Simulation summary

Calculations on Si: the Si(001) surface with 2 Ge, 1 Sb and 1 Si added, structure de8777 with PBEsol yield a net change in energy since the start of -1.22 eV.